Simulation summary

BaPtZnIn (R3m) by DFT-r2SCAN -> formation energy from the elements -0.65 eV per atom
CoCuNiSn2 (P3m1), +2% biaxial strain in the (11-20) plane by DFT-HSE06 -> minimum optical phonon frequency ω_min at the Γ point (imaginary modes negative) 105.1 1/cm